Computed values

Q: What does LAK on r2SCAN geometries give for an O atom (neighbours Zn at 1.94 Å (which has 4 O), Ga at 1.95 Å (4 O), In at 2.13 Å (5 O), In at 2.44 Å (5 O); 2.93 Å from the defect) at an O vacancy (charge +1; the missing O was bonded to 1 In and 3 Zn; nearest metals In at 2.1 Å, Zn at 2.1 Å, Zn at 2.4 Å, Zn at 3.0 Å and Zn at 3.1 Å) in amorphous InGaZnO4 of low density (4.75 g/cm³) (remark: not checked against measurements; a learned potential made the glass; it may ionize in a larger cell; this form is never the stable one in HSE06)?
A: The ¹⁷O isotropic hyperfine coupling constant is -78.4 MHz, the ¹⁷O hyperfine coupling Axx (smallest-magnitude principal value) is -72.2 MHz, the oxygen-17 principal hyperfine parameter A of intermediate magnitude is -72.3 MHz and the ¹⁷O hyperfine tensor eigenvalue of greatest magnitude is -90.7 MHz.